r²SCAN+U gives ordered Na₀.₅Li₀.₅PuBr₄ (#10) a modulus of the Pu atomic spin moment with SO coupling of 4.63 μ_B.

r2SCAN meta-GGA gives PuGa4 (Imma) a modulus of the Pu atomic spin moment with SO coupling of 4.76 μ_B.

r²SCAN+rVV10 gives YbBiBr6 (R3) a modulus of the Yb atomic spin moment with SO coupling of 0.72 μ_B.

r2SCAN meta-GGA gives the Mo-Fe-Ni-Ir compound MoFeNiIr (#119) a modulus of the Mo atomic spin moment with SO coupling of 0.28 μ_B, a modulus of the Fe atomic spin moment with SO coupling of 2.85 μ_B, a modulus of the Ni atomic spin moment with SO coupling of 0.18 μ_B and a total ms (with SOC) of 2.70 μB per formula unit.